According to HSE06, the Ir4Zn5 (1 1 0) surface [I4/mmm] (11.2 Å thick) has a computed E_gap of 0.00 eV.

At the HSE12s level, TiW5Al2 [P-4m2] shows a computed E_gap of 0.00 eV.

According to PBEsol+DMFT, the (111) surface of Co6BSn2 [Fm-3m] (12.9 Å film) has a computed E_gap of 0.00 eV.

According to PBEsol, a (110) film of ThSb (about 11 Å thick, with Ce for the outermost Th) has a computed E_gap of 0.00 eV.

According to HSE12, the (101) surface of Sc4IrBi2 [I4/mcm] (12.3 Å film) has a computed E_gap of 0.00 eV.

At the optB86b-vdW level, the (010) surface of MgCdSeTe [Cc] (17.6 Å film) shows a computed E_gap of 1.67 eV.

According to LDA, SrPb4Se5 [Immm] has a computed E_gap of 0.94 eV.

At the HSE06+D3 level, a sheet of ScOI [C2/m] (2 layers) shows a computed E_gap of 3.11 eV.